Computed values

| Formula | Symmetry | System | expt. | Method | Modulus of rigidity [GPa] | E [GPa] |
|---|---|---|---|---|---|---|
| Na3BiMg2O6 (sodium bismuth magnesium oxide) | C2/m | - | - | r²SCAN | 70.8 | 171 |
| La-Au-Ga compound LaAu2Ga | Cmcm | - | - | PBE | 21.5 | 60 |
| La-Au-Sn compound LaAuSn | P-6m2 | - | - | r²SCAN | 24 | 63 |
| layered perovskite Sr2VO4 | - | - | - | r2SCAN+rVV10 | 82 | 208 |
| Rb4Pb2Hf3O7 | P-1 | - | - | r2SCAN+rVV10 | 12 | 31 |
| Eu2OsIr3Si4 (europium osmium iridium silicide) | P-4m2 | - | - | PBE | 93.9 | 229 |
| Ti2AlB2 (titanium aluminum boride) | P-6m2 | - | - | PBE | 137 | 318 |
| La-Pt-Au compound LaPtAu | Pnma | - | - | r2SCAN+rVV10 | 31 | 84 |
| Eu-Pd compound EuPd | Cmcm | - | - | r²SCAN | 22 | 59 |
| TlSbSe2 | P21/c | - | - | r²SCAN | 10 | 25 |
| PaCl4F | I4/m | - | - | r2SCAN+rVV10 | 11 | 27 |
| rutile NiF2 | P42/mnm | - | shear modulus 45.9 GPa | r2SCAN+U | 44 | 118 |
| Sc3CNF2 | P21/m | - | - | r2SCAN+rVV10 | 78 | 185 |
| zircon (ZrSiO4) | - | - | shear modulus 108.92 GPa (zircon, single crystal, 298 K, Hill average from single-crystal elastic constants, ultrasonic pulse), Young's modulus 226 GPa (zircon, ceramic, 293 K, sintered thin rods) | r²SCAN | 106.4 | 276 |
| Tb2WB6 (terbium tungsten boride) | P6/mmm | - | - | PBE | 180.6 | 421 |
| Tl3AlF6 (thallium aluminum fluoride) | R-3 | - | - | r2SCAN+rVV10 | 5 | 15 |
| Ce-Rh-Tl compound CeRhTl5 | P4/mmm | - | - | r²SCAN | 28.7 | 75 |
| CuAu-type NiPt | - | - | - | r²SCAN | 100 | 263 |
| Ti2VO6 | P42/mnm | - | - | PBE | 94 | 239 |
| U-Ru-Ga compound U2RuGa8 | P4/mmm | - | - | r²SCAN | 67 | 164 |
| WReSi | Pnma | no spin | - | r²SCAN | 94 | 255 |
| ScWC2 (scandium tungsten carbide) | R-3m | - | - | PBE | 184.1 | 446 |
| full-Heusler Fe2VGa | - | - | - | r²SCAN | 97 | 242 |
| KNi4Be2As2 (potassium nickel beryllium arsenide) | I4/mmm | - | - | r²SCAN | 36 | 93 |
| NbO (niobium oxide) | Pm-3m | - | - | PBE | 148.9 | 371 |
| V3Mo2GaC4 (vanadium molybdenum gallium carbide) | P-6m2 | - | - | r²SCAN | 153 | 385 |
| hexagonal InGaO3 | P63/mmc | - | - | r²SCAN | 83 | 218 |
| TlAuS2 (thallium gold sulfide) | P21/c | - | - | r2SCAN+rVV10 | 8.5 | 23.5 |
| B2 GdRh | - | - | - | r²SCAN | 33 | 89 |
| NaRhO2 (sodium rhodium oxide) | R-3m | - | - | PBE | 65 | 165 |
| PbCdO3 | R-3 | - | - | r2SCAN+rVV10 | 42 | 113 |
| RbTiO2F | Pmm2 | - | - | r²SCAN | 32 | 80 |